Computed values

## gas-phase ion-pair formation e⁻ + SnH(OMe)2 → SnH(OMe)⁻ + OCH3⁺ (rearranged) + e⁻
CCSD(T)//ωB97X-D3(BJ) results
remark: not checked against measurements
0 K thermochemical threshold energy: 8.04 eV

## gas-phase dissociative ionization e⁻ + SnMeI2 → SnMeI + I⁺ + 2 e⁻
PBE0-D3(BJ)//ωB97X-D3(BJ) results
remark: not checked against measurements
0 K thermochemical threshold energy: 11.92 eV

## the gas-phase ion-pair formation e⁻ + Ru(allyl)Br(CO)3 → Ru(allyl)Br(CO)2⁻ + CO⁺ + e⁻
r2SCAN-D4//ωB97X-D3(BJ) results
remark: not checked against measurements
0 K thermochemical threshold energy: 13.33 eV

## dissociative electron capture by TiBr yielding Ti⁻ + Br in the gas phase
CCSD(T)//ωB97X-D3(BJ) results
remark: not checked against measurements; includes a large, rough spin-orbit shift
0 K thermochemical threshold energy: 3.67 eV

## gas-phase ion-pair dissociation e⁻ + PHBr2 → PBr2⁺ + H⁻ + e⁻
B2GP-PLYP-D3(BJ)//ωB97X-D3(BJ) results
remark: not checked against measurements
0 K thermochemical threshold energy: 10.84 eV

## gas-phase ion-pair formation e⁻ + LaMeCl2 → LaMeCl⁺ + Cl⁻ + e⁻
r2SCAN-D4//ωB97X-D3(BJ) results
remark: not checked against measurements
0 K thermochemical threshold energy: 7.27 eV

## gas-phase dissociative ionization e⁻ + MnMe(CO)3 → Mn(CO)3 + CH3⁺ + 2 e⁻
ωB97M-V//ωB97X-D3(BJ) results
remark: not checked against measurements; a ground state's spin is unsure
0 K thermochemical threshold energy: 11.86 eV

## gas-phase dissociative electron attachment e⁻ + PH(NHMe)2 → PH(NHMe) + NHMe⁻
PBE0-D3(BJ)//ωB97X-D3(BJ) results
remark: not checked against measurements
0 K thermochemical threshold energy: 2.73 eV

## gas-phase dissociative electron attachment e⁻ + AsH(tBu) → As(tBu)⁻ + H
B2GP-PLYP-D3(BJ)//ωB97X-D3(BJ) results
remark: not checked against measurements
0 K thermochemical threshold energy: 1.99 eV

## dissociative electron attachment to gas-phase Ir(O2CH)2 forming O2CH⁻ and Ir(O2CH)
PBE0-D3(BJ)//ωB97X-D3(BJ) results
remark: not checked against measurements; a ground state's spin is unsure
0 K thermochemical threshold energy: 1.59 eV

## gas-phase dissociative ionization e⁻ + Zn(NHtBu) → Zn⁺ + NHtBu + 2 e⁻
r2SCAN-D4//ωB97X-D3(BJ) results
remark: not checked against measurements
0 K thermochemical threshold energy: 10.29 eV

## the gas-phase dissociative ionization e⁻ + GaMe(OMe) → GaMe⁺ + OCH3 + 2 e⁻
ωB97M-V//ωB97X-D3(BJ) results
remark: not checked against measurements
0 K thermochemical threshold energy: 10.01 eV